gaseous Cr(CO)4, name: tetracarbonylchromium by B2GP-PLYP-D3(BJ)//ωB97X-D3(BJ) (remark: this method's mean absolute error is over its lab check's limit; spin-contaminated) => adiabatic electron affinity EA_ad 1.73 eV